DFT results

[PW91] TiCoCuAl in No. 99: density of states within about 0.2 eV of the Fermi level = 0.696 states/eV per atom, mean Fermi velocity = 3.011 10⁵ m/s
[PBE] CoFe, (110) film, about 10 Å thick, with Mo for the outermost Fe: magnetic moment = 1.50 μB per atom
[PBE] TaNbN2 in Imm2, Hf substituting for Ta, 1 in 9 (remark: doubtful): substitution energy = -0.39 eV
[PBEsol] TiNbRu2 in No. 123, biaxially strained by +1% in the (001) plane: lattice constant a = 4.418 Å, lattice constant c = 3.060 Å